First-principles data

We ran optB86b-vdW on a (112̄0)-oriented surface of TiCoSi₄ (R3̄m, No. 166) (d_slab = 7.2 Å) (remark: doubtful: it includes the strain energy of another functional's geometry) and found that its surface energy is 1.97 J/m².
When the (11-20) surface of KCaBr3 (R-3) (7.6 Å film) is calculated with DFT-PBEsol, the surface energy is 0.19 J/m².
We ran DFT-PBEsol on the (100) surface of BaRu2BP (I4mm) (6.0 Å film) and found that its surface energy is 1.87 J/m².
We ran DFT-HSE06 on a (110)-oriented surface of Cs₂RbAsF₆ (Fm3̄m, No. 225) (d_slab = 13.3 Å) and found that its surface energy is 0.09 J/m².
When a (100)-oriented surface of K₂HOBr (P2₁/m, No. 11) (d_slab = 19.0 Å) is calculated with SCAN (remark: doubtful: it includes the strain energy of another functional's geometry), the surface energy is 0.23 J/m².
When the (100) surface of La3Zn2Sn2 (Immm) (8.9 Å film) is calculated with optPBE-vdW (remark: doubtful: it includes the strain energy of another functional's geometry), the surface energy is 1.06 J/m².
We ran DFT (LDA) on a (001)-oriented surface of yttrium sesquitelluride (Fddd, No. 70) (d_slab = 6.4 Å) (remark: doubtful: it includes the strain energy of another functional's geometry) and found that its surface energy is 0.54 J/m².
We ran PET-OMat-S (machine-learned potential) on a (010)-oriented surface of orthorhombic MnNiGe (Pnma, No. 62) (d_slab = 3.6 Å) and found that its surface energy is 1.53 J/m².
When a (112̄0)-oriented surface of KScSeTe (R3m, No. 160) (d_slab = 6.1 Å) is calculated with PET-OMAD-S+D3(BJ) (machine-learned potential), the surface energy is 0.80 J/m².
When a (112̄0)-oriented surface of KZn₄P₃ (R3̄m, No. 166) (d_slab = 10.0 Å) is calculated with DFT-PBEsol, the surface energy is 0.55 J/m².
When a (100)-oriented surface of FrAlGe (P4/nmm, No. 129) (d_slab = 10.8 Å) is calculated with DFT-HSE06 (remark: doubtful: it includes the strain energy of another functional's geometry), the surface energy is 0.35 J/m².
When the (11-20) surface of Ti4GaC2S (P-6m2) (7.8 Å film) is calculated with SOGGA (remark: doubtful: it includes the strain energy of another functional's geometry), the surface energy is 2.61 J/m².